We ran PBEsol + Boltzmann transport on body-centered cubic Nb and found that its resistivity due to electron-phonon scattering at 295 K is 15.8 μΩ·cm and its resistivity due to electron-phonon scattering at 373 K is 20.2 μΩ·cm.